Simulation summary

Formula, Space group, Case, Method, Remark, Result
"MoSe2 (2H polytype, P63/mmc) containing 6.7×10²⁰ Cl atoms per cm³ on 2.08% of its Se lattice sites", -, "bulk van der Waals crystal, ordered neutral dopants, lattice fixed at undoped-host r2SCAN+rVV10 values, 3m site, without spin-orbit coupling", HSE06 on r²SCAN+rVV10 geometries, not checked against measurements, computed forbidden energy gap of the dopant-free host 1.388 eV
reactant complex of the gas-phase ligand exchange Al(CH3)F2 + Al(CH3)3 → Al(CH3)2F + Al(CH3)2F, -, total electron spin 0, PBE0-D3(BJ)//ωB97X-D3(BJ), not checked against measurements, relative enthalpy ΔH at 298 K (isolated reactants taken as zero) -97.0 kJ mol⁻¹
α-cristobalite SiO2(101) with 4.9 single silanols per nm², -, "band of the O-H stretch of weakly hydrogen-bonded OH bonded to Si (the lower in wavenumber of 2 such; one mode per cell) at the reacting site before the step O-SiMe3* + SiCl4 → O-SiCl3* + SiMe3Cl (earlier: SiMe3(NMe2) binds at O-H and loses NMe2 as HNMe2), 1.6 nm² cell", rev-vdW-DF2, not checked against measurements, "infrared intensity I_⊥ (per cell, field perpendicular to the surface plane) 13 km/mol"
surface-hydroxylated m-ZrO2(-111) (4.5 OH_br/nm²), -, "surface Zr atom (bonded to 6 O, and to Cl of the adsorbate; 1.7 Å below the adsorbate-free surface's top heavy atom; one of 2 alike) beside intact adsorbed Si2Cl6, adsorbed at an areal density of 0.75/nm²", PBEsol ΔSCF on r²SCAN+rVV10 geometries, "its lab check passed, but had no case like this; partly dissociated, with a bond stretched by over 18%; its calibration, in a metal, may not carry over; a bond of the surface opens; less sure for a transition metal in a compound", "Zr 3d5/2 core ionization energy (relative to the vacuum level of the surface with no adsorbate, calibrated using one experimental peak) 185.93 eV"
amorphous indium gallium oxide with an atomic In:Ga ratio of 2:1, -, "O atom (bonded to 3 In and 1 Ga; 3.24 Å from the defect) at an O vacancy (charge +2; the missing O was bonded to 2 In and 1 Ga; nearest metals Ga at 2.0 Å, In at 2.3 Å, In at 2.5 Å, Ga at 2.7 Å and In at 3.0 Å)", LAK on r²SCAN geometries, such values missed their lab check; a learned potential made the glass, ¹⁷O quadrupolar coupling constant C_Q 1.50 MHz
amorphous In-Ga-Zn oxide (In:Ga:Zn = 1:3:6), -, "In atom (bonded to 5 O at 2.02 to 2.20 Å), defect-free, quenched sample 7", r2SCAN, "such values missed their lab check, which had only other elements; a learned potential made the glass", ¹¹⁵In nuclear quadrupole coupling constant (C_Q) 167 MHz; η (EFG) 0.85
RhAl, "Pm-3m, no. 221", "free-standing (111) nanofilm (thickness 0.43 nm), conduction along [10-1] at 300 K, 5 layers of atoms, each face ending in aluminum", RPBE on rescaled r²SCAN geometries, not checked against measurements, Sharvin conductance per width G_Sh/W at a Fermi-level offset of -0.2 eV 5.96 G₀/nm; Sharvin conductance per width G_Sh/W at a Fermi-level offset of -0.1 eV 4.24 G₀/nm; Sharvin conductance per width G_Sh/W at a Fermi-level offset of +0.1 eV 3.72 G₀/nm; Sharvin conductance per width G_Sh/W at a Fermi-level offset of +0.2 eV 3.17 G₀/nm
Hacac adsorbed on Al-terminated Ni2Al3(10-11), -, Hacac: acetylacetone (enol), rev-vdW-DF2, -, ΔZPE of adsorption 0.01 eV; net adsorbate charge (Bader partitioning of the electron density) -1.67 e; change in work function due to adsorption of one adsorbate per 1.21 nm² -0.30 eV; highest adsorbate normal-mode frequency (harmonic approximation) 3070 cm⁻¹
H-terminated Ge(100)-(2×1) (one H per dimer atom), -, "band of the bend of GeH bonded to three Ge (8 modes per cell) at the reacting site after the step Ge-H* + Hf(NEtMe)4 → Ge-Hf(NEtMe)3* + HNEtMe, 1.3 nm² supercell", rev-vdW-DF2, not checked against measurements; the product may have lower forms, "infrared intensity I_⊥ (per cell, field perpendicular to the surface plane) 1.3 km/mol"
a-InGaZnO (In:Ga:Zn = 1:1:2), -, "O atom (bonded to 1 Ga and 2 Zn; 3.14 Å from the defect) (the lower in shift of 2 such) at an O vacancy (charge 0; the missing O was bonded to 1 Ga and 3 Zn; nearest metals Ga at 1.4 Å, Zn at 1.7 Å, Zn at 1.7 Å, Zn at 2.3 Å and Zn at 3.3 Å)", r2SCAN, not checked against measurements; a learned potential made the glass; with the core hole its sign may differ, O 1s XPS binding energy shift (initial-state approximation) referenced to the mean of all O sites in the defect-free film -0.24 eV; defect-induced initial-state shift in the O 1s binding energy of the same atom 0.22 eV
H-saturated diamond(111) with a single H bonded to each surface C atom, -, "ordered monolayer of the alkene C6H12 (C-H* + R-CH=CH2 → C-CH2CH2R*, R = butyl)", BEEF-vdW on rev-vdW-DF2 geometries, "not checked against measurements; a small difference, which magnifies errors", energy change per molecule added on taking the packing density from 3.65 to 4.56 per nm² (negative if energy is released) -0.6 eV; energy change per molecule added on taking the packing density from 4.56 to 5.21 per nm² (negative if energy is released) 0.5 eV
amorphous phase of InGaZnO4 (270 K/ps quench), -, "Zn atom (bonded to 4 O; 2.47 Å from the defect) at two interstitial H from a split H2 (charge 0; as one H on metal and a hydroxyl; the metals nearest to either H are Zn at 1.7 Å, In at 2.1 Å, Zn at 2.5 Å, Zn at 2.5 Å and In at 2.7 Å)", HSE06 on r²SCAN geometries, such values missed their lab check; a learned potential made the glass, ⁶⁷Zn NQCC (C_Q) -21.6 MHz
intermediate in the aqueous cleavage of the Si-C bond of Si(OH)3-CH2Si(OH)3 (a cluster model of SiC or SiCO) by HF2⁻, -, "3 further explicit waters, etchant at 1 mol/L, associative path; at this point: adduct", ωB97M-V/SMD//B3LYP-D4, -, Wiberg bond index (WBI) for the Si-C bond to the departing group 0.74; IAO charge on the central Si atom 1.82 e; leaving-carbon IAO charge -1.19 e; Wiberg index of the Si–F bond just formed 0.43
the aqueous cleavage of the Si-N bond of SiF3-N(CH3)SiH3 (a cluster model of SiCN) by HF2⁻, -, "3 further explicit waters, etchant at 1 mol/L, an alternative to the lowest path found, associative path", r²SCAN-D4/SMD//B3LYP-D4, this method missed its lab check; ωB97M-V's Si-N barriers are far below those from measured etch rates, ΔG‡ at 25 °C (maximum rise in G from the reactants or any prior minimum) 38.7 kJ mol⁻¹
bare non-crystalline Al2O3, -, "surface O atom (bonded to 2 Al, and to Si of the adsorbate; 0.2 Å above the adsorbate-free surface's top heavy atom) beside reacted SiMe3(NMe2) (split into C4H12NSi (on Al and O) and CH3 (on Al)), adsorbed at an areal density of 0.90/nm²", r²SCAN+rVV10, "one small patch, and a learned potential made the glass; other products may be lower", shortest O–Al bond length 1.82 Å; largest bond length d(O–Al) 2.05 Å; O–Si(ads) bond length 1.65 Å
MoP(PF3)4* dissociation to MoP(PF3)3* + PF3* on β-Mo2N(001) (Mo/N termination), -, -, RPBE//rev-vdW-DF2, this method puts whole depositions too far uphill; a pose with a barely broken bond is lower, "energy change of the surface reaction, each species adsorbed on its own -1.43 eV"
baddeleyite-type HfO2, -, "Sc_Hf–Mg_Hf center, charge -1, atom: O with 1 O at 1.50 Å, 1 Mg at 2.05 Å and 1 Hf at 2.20 Å, 2.1 Å from the defect", r²SCAN ΔSCF, such values missed their lab check, O 1s XPS chemical shift vs. the equivalent site in the defect-free crystal 1.94 eV; O 1s core-level binding energy shift relative to the average over O sites in the perfect crystal 1.70 eV; initial-state O 1s binding-energy shift with respect to the corresponding site in the pristine crystal 1.79 eV; screening contribution to the O 1s binding-energy shift with respect to the corresponding site in the pristine crystal 0.15 eV
interstitial Li near the interface of amorphous HfO2 on amorphous In3GaZn2O8, -, "0.3 Å into the amorphous In3GaZn2O8 from interface 2, bonded to 4 O + 1 Zn at charge +1", HSE06, one site in one model, "net spin magnetic moment in charge state +1 0.00 μ_B; length of the shortest bond formed by the Li atom, with O, charge state +1 1.911 Å; atomic charge of Li in the intrinsic atomic orbital basis, charge state +1 0.73 e"
wurtzite GaN, -, "S_N–Fe_Ga center, charge 0, spin 2, about Cs symmetry, nucleus: Ga with 4 N at 1.91 to 1.97 Å, 3.15 Å from the atom with the most spin, mean of 2 alike", r²SCAN on HSE06 geometries, the isotropic part lacks core polarization; in a test radical the isotropic part was over 25% off the all-electron value, isotropic hf interaction constant a of ⁶⁹Ga 17.3 MHz; Ga-69 dipolar hyperfine constant A_dip (A∥ = A_iso + 2A_dip) 0.96 MHz
VSi2, "P6222, no. 180", "S interstitial migration, kick-out of Si by S en route, fastest direction within the (001) plane, 1 bar S2, infinite dilution, compound formation suppressed", RPBE + harmonic transition-state theory on rescaled r²SCAN geometries and vibrations, not checked against measurements; an unconverged hop may be higher; reaching this path from the most stable site may cost more, common logarithm of the permeability coefficient in atoms per metre per second at 100 °C -52.7; common logarithm of the permeability coefficient in atoms per metre per second at 400 °C -21.8; common logarithm of the permeability coefficient in atoms per metre per second at 800 °C -7.4
the reaction (CH3)2NNH2* → N(CH3)2* + NH2* on Ir(111) precovered with 1.9 (Cp) per nm², -, 1.61 nm² cell, harmonic transition-state theory on RPBE//rev-vdW-DF2, "the layer has a lower arrangement that the search missed; may be too fast, as any rise to the separated fragments isn't counted", "log10(k_1/s⁻¹), forward step, T = 200 °C 8.3; log10(k_1/s⁻¹), forward step, T = 300 °C 9.0; log10(k_1/s⁻¹), forward step, T = 400 °C 9.5"
bare Cu(111), -, "band of the bend of CH bonded to two C and Ru (mixed with the skeletal bend at CH bonded to two C and Cu; bend of CH bonded to two C and Cu; the 6th highest in wavenumber of 6 such; 6 modes per cell) at the reacting site after the step RuCp2 → Ru(C5H5)* + C5H5*, 0.9 nm² cell", PBEsol, such values missed their lab check in r2SCAN+rVV10; the product may have lower forms, harmonic vibrational frequency (intensity-weighted average) 773 cm⁻¹
H3PO4-mediated Si–N bond cleavage in the Si(OH)3-NHSiH3 cluster model of SiN_x in water, -, "6 extra explicit H2O, [etchant] = 1 M, associative pathway", r²SCAN-D4/SMD//B3LYP-D4, this method missed its lab check, G(reactant complex) − G(separated reactants) at 25 °C 11.9 kJ mol⁻¹; Gibbs free energy of the first transition state (Si-O bond formation) relative to the separated reactants at 25 °C 33.6 kJ mol⁻¹; Gibbs free energy of the intermediate (adduct) relative to the separated reactants at 25 °C -0.1 kJ mol⁻¹; Gibbs free energy of TS2 (Si–N bond cleavage) relative to the separated reactants at 25 °C 22.0 kJ mol⁻¹; Gibbs energy ΔG of the post-reactive complex relative to the reactants at infinite separation (25 °C) -31.4 kJ mol⁻¹
Bi_2 cluster on a 1T-SnS2 monolayer, -, "most stable structure located, not reacted with the substrate", PBEsol, the same calculation in r2SCAN+rVV10 missed its lab check, cluster binding energy per atom with respect to atoms in vacuum (> 0 if bound) 1.89 eV